MgSnP₂O₈ (space group C2/m, No. 12) (under biaxial strain of -0.5% in the (100) plane) was studied in SevenNet-0 (machine-learned potential), where its E_strained − E_unstrained equals 0.333 meV/atom and its mean biaxial stress (tension positive) equals -0.906 GPa.
Within GGA-PBEsol, Cs₃K₂AuSb₂ (space group R-3m, No. 166) (under biaxial strain of +1.2% in the (0001) plane) is found to have an E_strained − E_unstrained of 1.428 meV/atom and a mean biaxial stress (tension positive) of 0.468 GPa.